Simulation summary

ordered AlP₀.₂₅As₀.₅Sb₀.₂₅ (#25) (+1% biaxial strain in the (001) plane) was studied in r2SCAN, where its electron effective mass equals 0.30 m_e.
Cd4HgS5 (P63mc) was studied in PBE+D3, where its electron effective mass equals 0.09 m_e.
AlCu₂O₄Sc (#12) was studied in PBE, where its electron effective mass equals 0.63 m_e.
beta-AsLi₃O₄ was studied in r2SCAN+D4, where its electron effective mass equals 0.60 m_e.
CO₆Si₂ (#5) (+1% uniaxial strain along [010]) was studied in PBE, where its electron effective mass equals 0.53 m_e.
ordered Ga₀.₅Al₀.₅As (#156) (+3.6% biaxial strain in the (0001) plane) was studied in PBE, where its electron effective mass equals 0.04 m_e.
Within PBE, Ga₂LaO₆Y (#123) is found to have an electron effective mass of 0.58 m_e.
KNaHI (P4mm) was studied in LDA, where its electron effective mass equals 0.39 m_e.